We ran rev-vdW-DF2 on the (101) surface plane of orthorhombic Rh2Si (Pnma) (outer planes as cut: Si/Rh/Rh/Rh at depths of 0.0/0.2/0.5/0.7 Å, number 2 by rising energy of 2 such terminations, which differ deeper down, axes: 5.5 × 3.9 × 7.4 Å) (remark: not checked against measurements) and found that its vacuum work function is 5.08 eV.

We ran r2SCAN+rVV10 on P21/c-phase Hf0.5Zr0.5O2 with an uncompensated oxygen-vacancy concentration of 1.56% of oxygen sites (Hf16Zr16O63 SQS supercell, one configuration, matched to the polar phase's (001) plane at +2% biaxial strain, own lowest-energy orientation) and found that its average QTAIM atomic charge of Hf is 2.72 e, its average QTAIM atomic charge of Zr is 2.61 e and its average QTAIM atomic charge of O is -1.35 e.

We ran rev-vdW-DF2//r2SCAN+rVV10 on the reaction O-H* + Ru(tmm)(CO)3 → O-Ru(CO)3(tmm·H)* (Ru(tmm)(CO)3 = tricarbonyl(trimethylenemethane)ruthenium) at a full inhibitor layer of aniline (bound by aniline + OH* → C6H6N* + H2O; 2.3 per nm²) on hydroxylated monoclinic ZrO2(-111), with 4.5 bridging OH per nm² (1.33 nm² cell) (remark: not checked against measurements; from a constrained structure, not a true saddle; the true top may be higher) and found that its ΔETS (vs. separated reactants) is 1.08 eV, its barrier height measured from the adsorbed state is 1.78 eV and its shift of the transition-state energy by the inhibitor, inhibited less uninhibited surface, each at its best site is 0.69 eV.

When the reaction HfCl4 → HfCl3* + Cl* at a full inhibitor layer of pyrrole (bound by pyrrole → C4H4N* + ½ H2; 4.7 per nm²) on bare W(110) (1.48 nm² cell) is calculated with optB88-vdW//r2SCAN+rVV10 (remark: not checked against measurements), the ΔETS (vs. separated reactants) is 0.68 eV, the barrier height measured from the adsorbed state is 1.44 eV, the shift of the transition-state energy by the inhibitor, inhibited less uninhibited surface, each at its best site is 3.13 eV and the ΔE, separated reactants → adsorbed products is 0.32 eV.

When a Cl atom (bonded to Si of the surface) of reacted GeCl4 (split into Cl3Ge (on Si) and Cl (on Si)) on Si(100)-(2×1):H with H–Si–Si–H dimers (0.85 nm⁻² coverage) is calculated with r2SCAN+rVV10 (remark: other products may be lower), the adsorbate–surface Cl–Si bond length is 2.08 Å and the vertical distance above the highest heavy atom of the adsorbate-free surface is 1.7 Å.

When a near-interfacial H_i defect in a heterostructure of HfO2/SiO2 on Si0.75Ge0.25(001) epitaxially strained to Si (defect 6.6 Å deep in Si0.75Ge0.25 from interface 4, bottom (001) face adjoining SiO2, attached to 2 Si when its charge is +1 and 1 Si when it is -1) is calculated with r2SCAN (remark: one site in one model; the same calculation in HSE06 missed its lab check), the Hubbard U of the defect level, U_eff, with q = 0 as the middle charge state is -0.25 eV.

When an O atom (bonded to 3 In and 1 Zn at 2.02 to 2.35 Å) in InGaZnO4 (amorphous, quench rate = 3 K/ps) (quenched structure 1, no defects) is calculated with HSE06 on r2SCAN geometries (remark: such values missed their lab check; a learned potential made the glass), the ¹⁷O quadrupole coupling constant (C_Q) is -1.85 MHz.

We ran PBEsol ΔSCF on r2SCAN geometries on an O atom (bonded to 3 Hf at 2.00 to 2.14 Å; 3.1 Å into the monoclinic HfO2(001) from the electrode's outer plane) in a stack of monoclinic HfO2(001) between TiN(111) electrodes (remark: atoms' shifts narrowly missed their lab check; one small model of the interface; the shift's zero is unsure by a few tenths of an eV) and found that its O 1s binding energy shift relative to the average in monoclinic HfO2(001) at 3 to 5.5 Å from the metal is -0.47 eV, its initial-state contribution to the O 1s core-level shift relative to the mean line position 3 to 5.5 Å from the metal in monoclinic HfO2(001) is -0.39 eV and its O 1s final-state shift in BE vs. the average 3–5.5 Å from the metal in m-HfO2(001) is -0.08 eV.

When an Ag-on-Ga substitution in AsGa is calculated with DD-RSH-CAM, the shortest Ag–As bond length, q = 0 is 2.50 Å and the Ag dopant offset from the lattice site at q = 0 is 0.02 Å.

When H interstitial in amorphous Ga2O3 (structure 4, 180 atoms per cell) is calculated with r2SCAN + transition-state theory (remark: a learned potential made the glass; the activation energy is too high, to judge by measurements), the base-10 logarithm of the defect diffusivity in cm²/s at 100 °C in the +1 charge state is -16.6, the base-10 logarithm of the defect diffusivity in cm²/s at 200 °C in the +1 charge state is -13.5, the base-10 logarithm of the defect diffusivity in cm²/s at 300 °C in the +1 charge state is -11.6 and the base-10 logarithm of the defect diffusivity in cm²/s at 400 °C in the +1 charge state is -10.2.

We ran optB88-vdW//rev-vdW-DF2 on the reaction C2* → 2 C* on Si-terminated C49-TiSi2(021) (axes a < c < b) (remark: not checked against measurements) and found that its ΔrE for separately adsorbed species is -0.97 eV.

When an O vacancy in baddeleyite-type HfO2 (charge -2, spin 1, on the O site with 4 Hf at a mean 2.20 Å, about C1 symmetry, nucleus: Hf with 6 O at 2.09 to 2.25 Å, 3.25 Å from the atom with the most spin) is calculated with HSE06 (remark: hardly checked against measurements for such a metal; the ground state is unsure; the orbital term is left out, and may be large; the isotropic part lacks core polarization), the ¹⁷⁷Hf HFC principal value Aii (lowest in magnitude) is 0.68 MHz, the intermediate-magnitude principal value of the ¹⁷⁷Hf hyperfine tensor is -6.45 MHz and the ¹⁷⁷Hf HFC principal value Aii (greatest in magnitude) is -11.8 MHz.

When an O atom (bonded to 2 In and 1 Ga; to 2 In, 1 Ga and 1 Zn without the defect; 3.02 Å from the defect) at interstitial H (charge +1; as a hydroxyl; nearest metals Zn at 2.6 Å, In at 2.8 Å, Zn at 2.8 Å, In at 2.9 Å and Ga at 3.0 Å) in amorphous oxide with a metal composition of In:Ga:Zn = 5:1:3 is calculated with r2SCAN (remark: not checked against measurements; a learned potential made the glass; includes a lasting rearrangement of the glass; without the cell's charged background, about 0.2 eV higher per unit of positive charge; with the core hole its sign may differ), the initial-state O 1s core-level shift (CLS) from the mean O binding energy in the defect-free film is 0.07 eV and the initial-state oxygen 1s core-electron binding energy minus that of the same atom without the defect is -0.73 eV.

We ran B3LYP-D4/C-PCM on the solute SiH3-NHSiH3 in liquid H2O (unreacted, with the bond to be attacked shown as a dash) and found that its internuclear distance of the scissile Si–N bond to the leaving group is 1.728 Å.

When the reaction Al-N + NH3 → Al-NH2 + H-N of one molecule with one Al-N bond in non-crystalline AlN (one typical reaction site, bond length 1.9 Å, first shell of the attacked Al: 4 N, of the leaving N: 4 Al at 112°, 116° and 121° to the bond) is calculated with r2SCAN on r2SCAN+rVV10 geometries (remark: barely checked against measurements; a learned potential made the glass; other bonds change too; probably about 0.2 eV too low, to judge by coupled cluster on molecules; the search is unsure in glasses with a metal; the attacked bond doesn't fully break), the ETS (vs. free gas + empty glass) is 4.46 eV.

We ran HSE06 on Ti/C co-substituted wurtzite AlN (2.08% of cation sites Ti, 2.08% of anion sites C) (σ = 0, single SQS configuration, Al47TiCN47) and found that its ε⊥^S (static, E ⊥ c) is 7.89 and its clamped static relative permittivity along the c axis is 9.59.

When thermal Ir ALD on Ir(111) using (MeCp)Ir(CHD) followed by O3 (doses: 10 Pa for 2 s then 100 Pa for 10 s, with 5 s purges, chd: 1,3-cyclohexadiene) is calculated with a mean-field microkinetic model on RPBE//rev-vdW-DF2 (worse than guessing on published processes) (remark: this model missed its lab check; the model has no sink for the precursor's carbon, so any that stays limits growth; saturation is unsure, as dense layers rebuild the surface; etching; that may be false, as this functional puts deposition too far uphill; etching may be this functional's error), the net areal density of Ir atoms added per cycle at 100 °C is -1.6 atoms/nm², the net areal density of Ir atoms added per cycle at 200 °C is -5.8e+06 atoms/nm², the net areal density of Ir atoms added per cycle at 300 °C is -5.3e+06 atoms/nm² and the net areal density of Ir atoms added per cycle at 400 °C is -4.9e+06 atoms/nm².

When one CO2 molecule in borophosphosilicate glass (BPSG) with 3 B and 2 P atoms per 14 Si atoms (Si28B6P4O75 cell) (at the diffusion bottleneck of one supercell, ring containing 4 Si, 1 B, 2 P and 7 O, centred 1.7 Å from the nearest atom of the undistorted network, closest approach C···O 2.40 Å) is calculated with PBE0-D3(BJ) on r2SCAN+rVV10 geometries (remark: not checked against measurements; the glass is a bond-switching model), the permeation barrier (highest point on the lowest-barrier path through the glass, relative to the free gas) is 1.56 eV and the migration energy Em (deepest site to the peak of the lowest-barrier path across the glass) is 1.84 eV.

We ran DLPNO-CCSD(T)/CBS//B3LYP-D4 plus ωB97M-V/SMD solvation on the aqueous cleavage of the Si-Si bond of Si(SiH3)2(OH)-SiH3 (a cluster model of silicon) by OH⁻ (3 further explicit waters, etchant at 1 mol/L, associative path) (remark: this method missed its lab check) and found that its Gibbs free energy of the reactant complex relative to the separated reactants at 25 °C is -18.9 kJ/mol, its G_rel of the Si–O bond-forming, H-transfer transition state TS1 (25 °C, zero at separated reactants) is 42.9 kJ/mol, its relative Gibbs energy of intermediate 1 (adduct, 25 °C, separated reactants = 0) is 16.6 kJ/mol, its free energy of the Si–Si cleavage transition state TS2 at 25 °C relative to the reactants at infinite separation is 31.7 kJ/mol, its G_rel of intermediate 2 after bond scission and attachment of a new group to the center (25 °C, reference: separated reactants) is 11.6 kJ/mol and its G(TS3, H transfer) − G(isolated reactants) at 25 °C is 12.4 kJ/mol.

We ran LAK on r2SCAN geometries on an In atom (bonded to 5 O at 2.06 to 2.28 Å) in amorphous oxide with a metal composition of In:Ga:Zn = 2:1:1 (quenched structure 2, no defects) (remark: such values missed their lab check, which had only other elements; a learned potential made the glass) and found that its ¹¹⁵In quadrupole coupling C_Q (eQV_zz/h) is 175 MHz.

We ran r2SCAN on a B-on-Si substitution next to F in an interstitial position in quartz (O2Si) (P3221) (charge -1, C1 symmetry, local vibrational mode: the 3rd highest of 4, in a phonon gap) and found that its fraction of the mode's kinetic energy on a nearby Si atom (3rd largest contribution among 3 such atoms) is 0.03.

When a Br atom (bonded to Si; one of 2 alike) of intact adsorbed SiBr4 on clean (110) surface of RuAl (1.00 nm⁻² coverage) is calculated with r2SCAN+rVV10 (remark: at best metastable, as a reacted form is lower), the bonded Br–Si distance is 2.20 Å and the vertical distance above the highest heavy atom of the adsorbate-free surface is 5.8 Å.

We ran LDA on polar orthorhombic (Pca21) Hf0.5Zr0.5O2 with Ge on 3.12% of the cation sites (unstressed, one Zr16Hf15GeO64 SQS, uniform polarization inversion, polar → tetragonal → reversed polar) (remark: the same calculation in r2SCAN+rVV10 missed its lab check; real films switch at far lower fields) and found that its homogeneous-switching coercive field from the path's steepest slope, forward is 12.2 MV/cm and its backward-switching intrinsic Ec, from the steepest gradient of the energy–polarization path is 11.6 MV/cm.

We ran PBEsol on C diffusion in bulk hcp Ru (remark: the same calculation in r2SCAN missed its lab check) and found that its E(substitutional C) − E(most stable C state there) is 2.12 eV and its interstitial C energy relative to the most stable C site there is 0.00 eV.